DFT results

## HfMoO5 (space group Pm, #6), under uniaxial strain of +3% in the [100] direction
DFT (LDA) results
mh* (harmonic average over directions): 1.955 m_e